DFT results

Fe interstitial migration in 4H-SiC (q = 0, unpaired electrons: 2) was studied in DFT-r2SCAN, where its migration barrier (within the (0 0 1) plane) equals 2.11 eV and its upper bound on the migration barrier (in all three dimensions) equals 2.85 eV. Ta interstitial migration in zinc-blende GaP (q = 0, unpaired electrons: 1) was studied in DFT-r2SCAN (remark: The search reached its limit of time before it had tried every likely hop, so a lower path is likelier than usual; If the spin changes on the way, to 3 unpaired electrons, the barrier in r2SCAN could be as low as 1.66 eV; If the spin changes on the way, to 3 unpaired electrons, the barrier in HSE06 could be as low as 1.70 eV), where its migration barrier (in all three dimensions) equals 1.95 eV. V<sub>N</sub> in MgNH (space group P6/m) (on the 6j site with fractional coordinates 0.14, 0.63, 0) was studied in r²SCAN with HSE06 band edges (remark: further charges may be stable), where its transition level above valence band (+1/0) equals 3.39 eV and its transition level below conduction band (+1/0) equals 0.12 eV. Within r²SCAN with HSE06 band edges, Al<sub>Cu</sub> in Cu<sub>2</sub>AlBS<sub>4</sub> (space group I-4) (2a position (0, 0, 0), optimal growth conditions for forming this defect) (remark: further charges may be stable) is found to have a formation energy with Fermi level at valence band top (charge +2) of 0.25 eV, a formation energy with Fermi level at valence band top (charge +1) of 2.35 eV, a formation energy with Fermi level at valence band top (charge 0) of 3.97 eV, a formation energy with Fermi level at valence band top (charge -1) of 6.75 eV, a formation energy with Fermi level at valence band top (charge -2) of 9.50 eV and a formation energy with Fermi level at valence band top (charge -3) of 13.43 eV.